Calculated properties

free-standing (-111) slab of monoclinic (P21/c) HfO2 with 6 cation layers, bare, doped with 1 Nb for Hf and 1 N for O per 44 Å² cell, dopants in the middle layers
functional: r²SCAN+rVV10
remark: not checked against measurements
solution energy (taking up monoclinic NbON and giving off monoclinic HfO2): 0.566 eV per Nb
absolute value of the change in the vacuum potential jump on dopant incorporation: 0.06 eV